First-principles data

DFT-r2SCAN run on W on Ga's site with added H near the interface of amorphous SiO₂ on amorphous InGaZnO₄ (model 2), in the amorphous InGaZnO₄, 2.5 Å away from interface 1 (remark: one site in one model; includes a wider rearrangement of the stack; the passivant doesn't stay bonded at the defect; binding against interstitial H probably comes from the glass's unlike sites, not an attraction; an unsure charge correction; its depth differs with its charge; not checked against measurements) finished: binding energy relative to interstitial H 5.0 Å into amorphous InGaZnO₄, bound positive, midgap Fermi level of amorphous InGaZnO₄ = 0.68 eV